First-principles data

Q: What does DFT-PBEsol give for InZn₃AgS₅ (space group P1) (at a pressure of 2 GPa)?
A: The mean atomic volume is 20 Å³/atom.

Task: estimate the vdW-DF3-opt1 result for Sc5N4 (space group R-3m).
Answer: mean atomic volume 13 Å³/atom

Q: What does DFT-r2SCAN give for scheelite WSrO₄ (ε_[110] = +0.8%, uniaxial)?
A: The mean atomic volume is 15 Å³/atom.

Task: estimate the MACE-MPA-0 (machine-learned potential) result for MgAlB4 (space group P6/mmm).
Answer: mean atomic volume 9 Å³/atom